First-principles data

Task: estimate the r²SCAN result for Ir2SnGe (space group Pmmn).
Answer: heat of formation -0.3 eV per atom

Q: What does r²SCAN give for Mn2Ir5AlB2 (space group P4/mbm)?
A: The net magnetic moment μ is 0.0 Bohr magnetons per atom.

Q: What does PBEsol+DMFT at 600 K with a fixed double counting, paramagnetic give for Y2MgCo5Ni4 (space group Cm)?
A: The DMFT gap in the paramagnetic phase is 0.0 eV, the DMFT mass enhancement is 1.98, the Sommerfeld coefficient γ per formula unit from DMFT is 96.8 mJ/(mol K²), the max. local √⟨m_z²⟩ (DMFT) is 1.57 μ_B and the maximum persistent local magnetic moment along one axis in the paramagnetic state (DMFT) is 0.71 μ_B.

Q: What does r²SCAN+U give for TiRuO4 (space group I4_1md)?
A: The mass per unit volume is 5.58 g/cm³, the E_hull (compound itself excluded from the hull) is 41 meV per atom and the D(EF) is 0.07 per eV per atom.

Q: What does r²SCAN+rVV10 give for NiCoSnS4 (space group P4122)?
A: The atomic volume is 17 Å³ per atom.

Task: estimate the diffusion Monte Carlo on cohesion (with LDA's fixed nodes, against r²SCAN) result for Be7SiB2C2 (space group Fd-3m).
Answer: ΔE_coh (DMC − DFT) -0.37 eV per atom

Q: What does PET-MAD, harmonic, on a structure that the potential relaxed and DFT didn't give for Sr2YSnN3 (space group C2/m)?
A: The wavenumber of the lowest-lying q = 0 optical phonon computed with an ML potential (negative for an unstable mode) is 82 cm⁻¹, the highest Γ-point phonon frequency without LO-TO splitting (machine-learning potential) is 518 cm⁻¹, the minimum phonon frequency over cell-doubling q-points with a machine-learned interatomic potential (negative values denote imaginary frequencies) is 42 cm⁻¹, the frequency of the most unstable phonon mode with a machine-learned interatomic potential (negative, or 0 if all modes are stable) is 0 cm⁻¹, the highest phonon wavenumber calculated with a machine-learning force field is 533 cm⁻¹ and the first moment of the normalised phonon DOS from a machine-learned potential is 250 cm⁻¹.

Task: estimate the r²SCAN+rVV10 result for SbSiSe4 (space group P-1) (no spin).
Answer: theoretical minimum vertical gap between the valence and conduction bands 1.58 eV

Q: What does r²SCAN give for a Ni2Pd3(001) slab (space group P4/nmm)?
A: The vacuum work function is 4.9 eV.

Task: estimate the r²SCAN+U result for ZnNiRhO4 (space group Imma).
Answer: modulus of rigidity (G) 61 GPa and Young's modulus E 165 GPa

Task: estimate the r²SCAN result for MgBe10C4N2 (space group R-3m).
Answer: atomic volume 7 Å³ per atom

Q: What does r²SCAN+rVV10 give for AlNbMoO7 (space group Pnma)?
A: The theoretical minimum vertical gap between the valence and conduction bands is 3.87 eV.

Task: estimate the G₀W₀@r²SCAN result for chalcopyrite ZnGeSb2 (space group I-42d) (start: r²SCAN).
Answer: minimum direct band gap Eg (G0W0 on r2SCAN) 0.45 eV and difference between the direct and fundamental band gaps (G0W0 from r2SCAN) 0.00 eV

Task: estimate the r²SCAN+rVV10 result for Au8Bi2S (space group P2_1/m) (nonmagnetic calculation).
Answer: atomic volume 20 Å³ per atom

Task: estimate the r²SCAN+U result for Zn3FeO4 (space group P2_1).
Answer: theoretical bandgap energy 0.1 eV

Q: What does diffusion Monte Carlo on cohesion (with LDA's fixed nodes) give for BeB10CAs2 (space group Cm)?
A: The E_coh (DMC) is 5.59 eV per atom.

Q: What does r²SCAN+D4 give for La2I3Br2 (space group P2_1/m)?
A: The heat of formation is -1.9 eV per atom.

Task: estimate the r²SCAN result for MgNbO3 (space group R3c).
Answer: modulus of rigidity (G) 86 GPa and Young's modulus E 222 GPa

Task: estimate the r²SCAN+rVV10 result for InTe2 (space group I4/m).
Answer: net magnetic moment μ 0.0 Bohr magnetons per atom

Q: What does r²SCAN give for NiPd2Ag2 (space group R-3m)?
A: The modulus of rigidity (G) is 48 GPa and the Young's modulus E is 129 GPa.

Q: What does r²SCAN give for LaMg2GaO5 (space group P-1)?
A: The mass per unit volume is 5.29 g/cm³, the E_hull (compound itself excluded from the hull) is 48 meV per atom and the cohesion energy is 5.63 eV per atom.

Task: estimate the r²SCAN result for CuAlNF (space group I-42d).
Answer: mass per unit volume 3.88 g/cm³, E_hull (compound itself excluded from the hull) 719 meV per atom and cohesion energy 4.40 eV per atom

Q: What does HSE06 give for SrMgFe4O8 (space group P-31m)?
A: The theoretical bandgap energy is 4.8 eV.

Task: estimate the r²SCAN result for Fe2OsAl (space group P4_2/mmc).
Answer: anisotropy field μ0H_A (self-consistent r2SCAN) -6.2 T, self-consistent r2SCAN magnetic hardness parameter 0.00, upper bound on (BH)_max from self-consistent r2SCAN 0 kJ/m³ and r²SCAN-calculated μ_0M_s 1.33 T